DFT results

Formula & Symmetry & System & Functional & a-axis lattice constant [Å] & b-axis lattice constant [Å] & c [Å] & ρ_calc [g/cm^3] & Mean nearest-neighbour distance [Å] & Minimum distance from Se to its nearest neighbors [Å] \\
\hline
Sc4AsSe3 & Cmmm & -1.5% uniaxial strain along [010] & r²SCAN & 7.781 & 10.80 & 3.871 & 5.019 & 2.676 & 2.702 \\